DFT results

When a neutral Zr vacancy (V(Zr)) (14-fold site) in Zr-Ag-Sn compound Zr5AgSn3 in P63/mcm, hexagonal (36-atom cell, from the pure elements) is calculated with PET-OMat-S (machine-learned potential), the energy of formation is 2.57 eV.

When a neutral Ga-on-As antisite defect (Ga(As)) (site 3 of 4) in Ga3B5N4As4 in Cm, monoclinic (32-atom cell, from the pure elements) is calculated with r2SCAN, the energy of formation is 0.91 eV.

When a neutral Au-on-Mg antisite in MgAuIn in P-62m (27-atom cell, from the pure elements) is calculated with r2SCAN, the energy of formation is 0.78 eV.

When a neutral Te vacancy (V(Te)) (site 2 of 2) in La8PtAs3Te4 in R-3m, rhombohedral (32-atom cell, from the pure elements) is calculated with r2SCAN, the energy of formation is 4.42 eV.

We ran BEEF-vdW on a neutral S vacancy (site 6 of 6) in CdZn2S3 in Cm (36-atom cell, from the pure elements) (remark: doubtful: it includes the strain energy of another functional's geometry) and found that its energy of formation is 1.54 eV.

We ran PBEsol on a neutral Yb vacancy (V(Yb)) in ytterbium magnesium germanide YbMgGe in Pnma, orthorhombic (24-atom cell, from the pure elements) and found that its energy of formation is 2.34 eV.

When a neutral Nb vacancy (V(Nb)) in CaB2NbO6 in R-3, rhombohedral (40-atom cell, from the pure elements) is calculated with SCAN (remark: doubtful: it includes the strain energy of another functional's geometry), the energy of formation is 5.27 eV.

We ran r²SCAN+D4 on a neutral C-on-N antisite defect (C(N)) in HgZnC4N4S4 in P1, triclinic (28-atom cell, from the pure elements) and found that its energy of formation is 3.33 eV.

We ran optB88-vdW on a neutral N vacancy (V(N)) (site 4 of 6) in Ga2B5N6As in Cm, monoclinic (42-atom cell, from the pure elements) (remark: doubtful: it includes the strain energy of another functional's geometry) and found that its energy of formation is 2.20 eV.

When a neutral Ca vacancy (V(Ca)) (site 1 of 2) in Ca8As5Se in I-4, tetragonal (28-atom cell, from the pure elements) is calculated with PBEsol, the energy of formation is 3.34 eV.

When a neutral La vacancy (next to 4 Cl and 2 In) in La4InCl5 in P-1 (30-atom cell, from the pure elements) is calculated with LDA (remark: doubtful: it includes the strain energy of another functional's geometry), the energy of formation is 1.65 eV.

When a neutral S vacancy (V(S)) in NiTeS2 in R-3m, rhombohedral (28-atom cell, from the pure elements) is calculated with r²SCAN+SOC (remark: doubtful: a reported test of magnetic order or of stability may not show what is said of it), the energy of formation is 0.33 eV.

We ran SCAN+rVV10 on a neutral In-on-As antisite (site 3 of 3) in InGa5As3Sb3 in Pm (24-atom cell, from the pure elements) (remark: doubtful: it includes the strain energy of another functional's geometry) and found that its energy of formation is 1.33 eV.

We ran HSE06 on a neutral Pd-on-Sc antisite defect (Pd(Sc)) (next to 12 Cu and 4 Sc) in Sc-Pd-Cu compound Sc3PdCu8 in P3m1, trigonal (36-atom cell, from the pure elements) (remark: doubtful: it includes the strain energy of another functional's geometry) and found that its energy of formation is -0.97 eV.

We ran r2SCAN on a neutral Ru vacancy (V(Ru)) (next to 1 Ag, 9 Al and 4 Ru) in Ru-Ni-Ag-Al compound Ru2NiAgAl6 in Amm2, orthorhombic (30-atom cell, from the pure elements) and found that its energy of formation is 2.12 eV.

When a neutral Mo vacancy (V(Mo)) (site 2 of 4) in ordered MoS1.75Te0.25 in Cm, monoclinic (24-atom cell, from the pure elements) is calculated with r²SCAN+D3(BJ), the energy of formation is 5.36 eV.